MgIn2SnO6 (R3) by r2SCAN meta-GGA -> pressure derivative of the band gap 37.5 meV/GPa, calculated dE_g/d ln V -6.05 eV, calculated direct-gap volume deformation potential aV -6.07 eV, bulk modulus −V(∂P/∂V) 161 GPa
BaCaRu2O8 (R-3) by r2SCAN meta-GGA -> pressure derivative of the band gap -9.1 meV/GPa, calculated dE_g/d ln V 0.43 eV, calculated direct-gap volume deformation potential aV 0.43 eV, fractional change in magnetic moment per fractional change in volume 0.06, bulk modulus −V(∂P/∂V) 46.8 GPa
SrCaMnTiO6 (Pma2) by r²SCAN+U -> pressure derivative of the band gap 24.2 meV/GPa, calculated dE_g/d ln V -4.52 eV, calculated direct-gap volume deformation potential aV -4.52 eV, fractional change in magnetic moment per fractional change in volume 0.49, bulk modulus −V(∂P/∂V) 187 GPa
ZnGa2TeO6 (C2/c) by r2SCAN meta-GGA -> pressure derivative of the band gap 9.7 meV/GPa, calculated dE_g/d ln V -1.04 eV, bulk modulus −V(∂P/∂V) 107 GPa